Calculated properties

defect complex of an oxygen vacancy and an added hydrogen atom near the a-Al2O3/a-InGaZnO4 heterointerface, 1.2 Å into the amorphous Al2O3 from interface 1
functional: DFT-r2SCAN
remark: one site in one model; includes a wider rearrangement of the stack; a lower structure may be missing; the passivant doesn't stay bonded at the defect; not checked against measurements
H binding energy at fixed charge state q = +2 (free-atom reference, positive = bound): 1.45 eV
hydrogen binding energy (positive when bound, relative to the free atom) for E_F at the top of the valence band of amorphous InGaZnO4: 4.61 eV
hydrogen binding energy (positive when bound, relative to the free atom) for a midgap Fermi level in amorphous InGaZnO4: 3.85 eV
binding energy E_b referenced to an isolated H atom, positive for a bound state, for the Fermi level at the conduction band minimum of amorphous InGaZnO4: 3.10 eV

Sn on Ga's site with added H near the interface of amorphous SiO2 on amorphous InGaZnO4, 0.2 Å into the amorphous InGaZnO4 from interface 1
functional: HISS
remark: one site in one model; one charge is only metastable; the glass itself may hold the carrier; the same calculation in HSE06 missed its lab check
E_t − E_v (+2/0), a-InGaZnO4: 3.97 eV

the gas-phase reaction EtCpH → cyclo[C(CH2)CH2CHCHCH] + CH3, EtCpH: 1-ethylcyclopentadiene
functional: r2SCAN+rVV10//PBE0-D3(BJ)
reaction enthalpy at 298 K: 249.9 kJ mol⁻¹

amorphous In-Ga-Zn oxide (In:Ga:Zn = 1:3:2), O atom (bonded to 1 In, 1 Ga and 2 Zn at 1.88 to 2.21 Å), defect-free, quenched sample 7
functional: DFT-r2SCAN
remark: such values missed their lab check; a learned potential made the glass
nuclear quadrupole coupling constant C_Q of ¹⁷O: -2.24 MHz
electric field gradient asymmetry parameter: 0.60

bare Mo(110) slab, O atom (bonded to C, and to 2 Mo of the surface) of intact adsorbed butanal, coverage 0.89 per nm²
functional: RPBE ΔSCF on r2SCAN+rVV10 geometries
remark: its lab check passed, but had no case like this
binding energy E_b of the oxygen 1s level with respect to the Fermi energy after calibration to one experimental line: 531.24 eV

an adlayer of CH on Cu(111), 0.9 nm² cell
functional: rev-vdW-DF2
remark: the surface itself rearranges
work function Φ at 6.7 nm⁻²: 4.35 eV
q_Bader per adsorbate (average, 6.7 nm⁻²): -0.64 e
work function Φ at 10.0 nm⁻²: 4.09 eV
q_Bader per adsorbate (average, 10.0 nm⁻²): -0.55 e

hydroxylated monoclinic ZrO2(-111), with 4.5 bridging OH per nm², Cl atom (bonded to Hf; one of 2 alike) of intact adsorbed HfCl4, coverage 0.75 per nm²
functional: r2SCAN on r2SCAN+rVV10 geometries
remark: a bond of the surface opens
ground-state QTAIM charge of Cl: -0.65 e
final-state partial charge on Cl from Bader analysis, including the charge of the core hole: 0.09 e
number of electrons gained by the adsorbate on core-hole formation from Bader analysis, which overestimates the charge transfer: 0.20
difference between the highest and lowest initial-state Cl 2p3/2 shifts of like atoms: 0.29 eV

amorphous In-Zn oxide (In:Zn = 1:3), Zn atom (bonded to 4 O at 1.92 to 2.03 Å) (the higher in coupling of 2 such), defect-free, quenched sample 3
functional: DFT-r2SCAN
remark: such values missed their lab check; a learned potential made the glass
⁶⁷Zn quadrupole coupling constant (C_Q): 22.1 MHz
electric field gradient asymmetry parameter: 0.69